Ba4Bi2O [I4mm, tetragonal] was studied in HSE06 with spin-orbit coupling where it matters, at 300 K, where its m*_DOS,h (HSE06) equals 0.27 m_e.
Within HSE06 with spin-orbit coupling where it matters, at 300 K, SrS3 [Pmma, orthorhombic] (carriers: holes) is found to have a m*_DOS,h (HSE06) of 0.66 m_e.